the gas-phase dissociative electron attachment e⁻ + PH2(NiPr2) → PH(NiPr2)⁻ + H was studied in CCSD(T)//ωB97X-D3(BJ) (remark: not checked against measurements), where its thermochemical threshold energy at 0 K equals 2.34 eV.
Cd incorporated on the Hf sublattice in monoclinic HfO<sub>2</sub> (P2<sub>1</sub>/c, no. 14) (charge -1, spin 1/2, about C1 symmetry, nucleus: O with 3 Hf at 2.13 to 2.20 Å and 1 Cd at 2.35 Å, 2.67 Å from the atom with the most spin) was studied in r²SCAN on HSE06 geometries (remark: this charge is never the stable one), where its quadrupole coupling eQVzz/h of ¹⁷O equals -0.89 MHz and its net spin on the atom (in its Voronoi cell) equals 0.034 electrons.
Within harmonic transition-state theory on RPBE//rev-vdW-DF2, the reaction Ru(C6H6)(chd)* → Ru(C6H6)* + chd* on Ru(10-11) (chd: 1,3-cyclohexadiene) (remark: an adsorbate's ring lies on the surface, and has nearly left its metal; the path may rise further; only an estimate, as no saddle converged) is found to have a log10 of the backward rate constant in s⁻¹ (300 °C, per site at unit coverages) of -12.9.
The reaction O-SbCl2* + Se(SiMe3)2 → O-SbCl(Se(SiMe3))* + SiMe3Cl (ligand swap with a co-reactant; following O-H* + SbCl3 → O-SbCl2* + HCl; the grafted Sb is bonded to one O of the surface) on α-cristobalite SiO<sub>2</sub>(101) with single silanols (one OH per surface Si) at 4.9 per nm² (1.63 nm² simulation cell) was studied in r²SCAN+rVV10, where its Bader charge of the reacting Sb atom at the transition state equals 1.64 e, its Bader charge of the reacting Cl atom at the transition state equals -0.70 e, its Bader charge of the reacting Se atom at the transition state equals -0.93 e and its Bader charge of the reacting Si atom at the transition state equals 2.75 e.
Mo(CO)2(NO)* dissociation into Mo(CO)2* and NO* on Mo(110) was studied in harmonic transition-state theory on r²SCAN+rVV10//rev-vdW-DF2 (remark: the same calculation in rev-vdW-DF2 missed its lab check on barriers; the barrier may be far too high, as the path may not begin at the reactant's lowest pose; no saddle, as the path falls straight to the products), where its log10 of the forward rate constant in s⁻¹ (200 °C) equals 5.7, its log10 of the forward rate constant in s⁻¹ (300 °C) equals 6.9, its log10 of the forward rate constant in s⁻¹ (400 °C) equals 7.7 and its log10 of the backward rate constant in s⁻¹ (300 °C, per site at unit coverages) equals 7.2.
Within DFT-PBEsol, diffusion of the pair of substitutional Sn and a vacancy on Si sites along the (011) twin boundary in C54 TiSi2 (with a the shortest axis and c the longest) (remark: not checked against measurements) is found to have a segregation energy from the same defect in bulk TiSi2 (negative if bound) of -1.12 eV.
C incorporated on the N sublattice next to a B vacancy in cubic BN (charge 0, spin 1, about C3v symmetry, nucleus: N with 4 B at 1.56 to 1.58 Å, 2.46 Å from the atom with the most spin, mean of 6 alike) was studied in DFT-HSE06, where its isotropic ¹⁴N hyperfine coupling a equals 3.16 MHz, its axial ¹⁴N hyperfine coupling b (A∥ = a + 2b) equals 1.21 MHz, its quadrupole coupling eQVzz/h of ¹⁴N equals 0.19 MHz, its field-gradient asymmetry η equals 0.12, its net spin on the atom (in its Voronoi cell) equals 0.037 electrons and its net s spin on the atom (in its PAW sphere) equals 0.003 electrons.
Li incorporated on the Ta sublattice in Ta<sub>4</sub>N<sub>3</sub> (I4/mmm, no. 139) (rocksalt superstructure with ordered vacancies, minimum over the inequivalent sites) was studied in DFT-r2SCAN, where its Bader charge of Li equals 0.89 e, its magnetic moment of Li equals 0 μB, its relaxation volume equals -2.6 Å³ and its shortest Li-N distance equals 2.15 Å.
An O atom (bonded to C and Ti) of intact adsorbed Ti(OMe)4 on Ir(111), with a quarter layer of O in fcc hollows (2×2) (coverage 0.98 per nm²) was studied in r²SCAN+rVV10 (remark: a bond of the surface opens), where its bond length O-C equals 1.41 Å, its bond length O-Ti equals 1.80 Å and its height above the adsorbate-free surface's top heavy atom equals 3.2 Å.
Within r²SCAN+rVV10, the reaction NH2(g) + H* → NH3(g) (abstraction by a radical) at a surface C atom on H-covered diamond(110) (1.07 nm² cell) (remark: this method missed its lab check on barriers) is found to have an activation barrier (from the adsorbed state) of 0.10 eV, a transition-state energy (relative to the separated reactants) of -0.10 eV, a reverse barrier (from the adsorbed products) of 0.76 eV and an overall barrier (largest rise from any state to a later one, desorption included) of 0.24 eV.
Within HISS, C on As's site with added H near the interface of Al2O3 on As-terminated In0.5Ga0.5As(001) (3.8 Å deep in In<sub>0.5</sub>Ga<sub>0.5</sub>As, interface 1, top As-terminated In<sub>0.5</sub>Ga<sub>0.5</sub>As(001)/Al<sub>2</sub>O<sub>3</sub> interface) (remark: one site in one model; shallow levels aren't counted) is found to have a stable charge across the gap of In0.5Ga0.5As of 0.00 e.
A Hf atom (in C9H24HfN3; bonded to 3 N, and to 3 O of the surface) of the adsorbed product of the step O-H* + Hf(NEtMe)4 → O-Hf(NEtMe)3* + HNEtMe on (-111)-oriented monoclinic ZrO<sub>2</sub> with a hydroxylated surface holding 2.3 terminal OH, 2.3 bridged OH and 2.3 H<sub>2</sub>O per square nanometre (adsorbate coverage of 0.75 per nm²) was studied in r²SCAN ΔSCF on r²SCAN+rVV10 geometries (remark: its lab check passed, but had no case like this; its calibration, in a metal, may not carry over; the product may have lower forms; less sure for a transition metal in a compound), where its core-level Hf 4f7/2 binding energy (from the vacuum level of the adsorbate-free surface, calibrated to one measured line) equals 20.50 eV.
An S atom (bonded to H and C, and to 2 Pd of the surface) of intact adsorbed EtSH on adsorbate-free Pd (111) facet (adsorbate coverage of 0.95 per nm²) was studied in RPBE ΔSCF on r²SCAN+rVV10 geometries (remark: not checked against measurements), where its core-level S 2p3/2 binding-energy shift (relative to S bonded to H and C in gaseous EtSH, after adding the adsorbate-free surface's work function) equals -0.43 eV.
Within DFT-r2SCAN, Sb migration by the vacancy mechanism in Au (Fm-3m) (on Au's site, paired with a vacancy of Au) (remark: not checked against measurements) is found to have a migration barrier (in all three dimensions) of 0.54 eV, a top of the highest hop in which the guest moves (above the lowest guest-vacancy pair) of 0.44 eV and a solute-vacancy binding energy (positive if they attract) of 0.21 eV.
F-43m AlP with [Cd_Al] = 1.5×10²¹ cm⁻³ (6.25% of Al sites) (neutral dopants arranged periodically, fixed undoped r2SCAN cell, without spin-orbit interaction) was studied in HSE06 on r²SCAN geometries (remark: not checked against measurements), where its spectral weight kept by the unfolded band (at the Fermi surface) equals 59 %, its share of the band on Cd (at the Fermi surface) equals 8.0 % and its share of the band on the replaced atom before doping (at the Fermi surface) equals 1.1 %.
Nb on Mg's site in MgO (Fm-3m) (net spin 1 μB at charge +2 and 2 μB at charge +1) was studied in r²SCAN + one-dimensional multiphonon theory with HSE06 coupling (remark: the carrier changes its orbital on the way; from an extrapolated curve; other routes probably dominate; such values missed their lab check badly, and real capture can be far faster), where its direct multiphonon capture cross-section at 300 K (electron capture at charge +2) equals 2.7e-22 cm².
interstitial O in amorphous In-Ga-O with an In/Ga atomic ratio of 3/1 (averaged over sites) was studied in DFT-r2SCAN (remark: a learned potential made the glass; not checked against measurements; it may sooner change its charge at some sites; a lower hop is often missed), where its lowest single-hop barrier (charge -2, the spare oxide ion moves on) equals 0.84 eV.
Within r²SCAN with half a core hole, an O atom (neighbours Ga at 1.84 Å (which has 4 O), In at 2.12 Å (4 O), In at 2.16 Å (5 O)) in a-InGaZnO<sub>4</sub> obtained at a quenching rate of 270 K ps⁻¹ (undefected host, quenched structure no. 7, broadening width 1 eV, energies corrected to reproduce the experimental peak in ZnO) (remark: not checked against measurements; a learned potential made the glass) is found to have a peak cross-section of the O K-edge absorption (1st of 5 peaks) of 0.99 Mb, a peak cross-section of the O K-edge absorption (2nd of 5 peaks) of 0.96 Mb, a peak cross-section of the O K-edge absorption (3rd of 5 peaks) of 1.14 Mb, a peak cross-section of the O K-edge absorption (4th of 5 peaks) of 0.59 Mb and a peak cross-section of the O K-edge absorption (5th of 5 peaks) of 0.44 Mb.
Within DFT-r2SCAN, Re on Sn's site in Zn2SnO4 (P4122) is found to have a distance from the Re atom to its nearest neighbour, O (charge 0) of 2.01 Å and a displacement of the Re atom from the lattice site (charge 0) of 0.03 Å.
Within HSE06 ΔSCF on r²SCAN geometries, an O atom (neighbours Ga at 1.86 Å (which has 5 O), Ga at 1.98 Å (4 O), In at 2.07 Å (5 O); 2.44 Å from the defect) at interstitial H (charge -1; as H on metal; nearest metals Ga at 1.6 Å, Ga at 2.0 Å, Ga at 2.9 Å, Ga at 3.0 Å and In at 3.1 Å) in amorphous In-Ga oxide (In:Ga = 1:2) (remark: not checked against measurements; a learned potential made the glass; usually not the lowest form at this charge; without the cell's charged background, about 0.2 eV higher per unit of positive charge) is found to have a core-level O 1s binding-energy shift (relative to its element's mean in the defect-free film) of -0.40 eV.
Within DFT-HSE06, Cl incorporated on the C sublattice next to F at an interstitial site in 4H-SiC (C(k) site, total magnetization 0 μ_B (q = +2) and 1 μ_B (q = +1)) is found to have a mass-weighted displacement ΔQ between the charge states (+2/+1) of 1.53 amu^½ Å and a largest displacement of an atom between the charge states (+2/+1) of 0.24 Å.
Within r²SCAN+rVV10, Be on Pb's site in galena (PbS) (Fm-3m) is found to have a Bader charge of the Be atom (defect charge 0) of 1.67 e.
a bilayer of PtSSe (Se-Pt-S from the bottom) on GaS midway between AbbA BcA and AbbA CaB stacking (sites lettered from the bottom, anions in capitals, strained to a common lattice) was studied in DFT (LDA) (remark: not checked against measurements), where its energy relative to AbbA BcA stacking equals 11.83 meV per unit cell, its interlayer spacing between the facing atomic planes equals 3.128 Å and its electrostatic potential step (vacuum above minus below) equals -792.2 mV.
Within HSE06 ΔSCF on r²SCAN geometries, an O atom (of a hydroxyl; neighbours Ga at 1.90 Å (which has 4 O), Ga at 2.06 Å (5 O); H at 0.977 Å; 0.98 Å from the defect) at interstitial H (charge +1; as a hydroxyl; nearest metals Ga at 2.4 Å, Ga at 2.6 Å, Ga at 2.9 Å, Ga at 2.9 Å and In at 3.1 Å) in amorphous In-Ga oxide (In:Ga = 1:5) (remark: a learned potential made the glass; includes a lasting rearrangement of the glass; without the cell's charged background, about 0.2 eV higher per unit of positive charge) is found to have a core-level O 1s binding-energy shift (relative to its element's mean in the defect-free film) of 1.45 eV.